DFT results

Formula  Space group  System  Method  Remark  Result
HgZn3STe3  Amm2  (010) surface, 17.0 Å film  r2SCAN+rVV10  -  computed band gap 0.54 eV
HfSiTi  P-62m  (10-10)-oriented surface, 18.0-Å-thick slab  WC  doubtful: it includes the strain energy of another functional's geometry  surface energy 2.56 J/m2
Cl2CoO8  -  substitutional bromine on the chlorine site (BrCl) in a sheet, 1 of 6 replaced  PBEsol  -  net spin moment of the cell 9 μB; largest spin moment on one atom 2.479 μB
AsFrSn  P6_3mc  (10-10)-oriented surface, 11.0-Å-thick slab  r2SCAN  -  mean distance to the nearest neighbour 3.008 Å; distance between the film's outermost nuclei 10.55 Å; shortest distance between two atoms 2.667 Å